{"compound": "Sc4Ag2PdAl", "space_group": "R-3m", "method": "HSEsol+SOC", "calculated energy band gap [eV]": 0.00}
{"compound": "Ga2Zr5C3", "space_group": "R-3m", "method": "TM", "atomic volume [Å³/atom]": 16.0}